| Crystal | Space group | System | Theory | Remark | Result |
|---|---|---|---|---|---|
| α-quartz SiO2 | P3221 | Nb-on-Si substitution, -1 charge state, S = 1, near-C2 symmetry | DD-PBE0 on HSE06 geometries | - | integrated spin density summed over all Nb sites 1.58 electrons; integrated spin density summed over all O sites 0.40 electrons; integrated spin density summed over all Si sites 0.02 electrons |
| diamond cubic Si | - | interstitial Nb atom, S = 1/2 center, net charge 0, symmetry ~C3v | r²SCAN on HSE06 geometries | sensitive to the k-mesh | integrated spin density summed over all Nb sites 0.37 electrons; integrated spin density summed over all Si sites 0.63 electrons |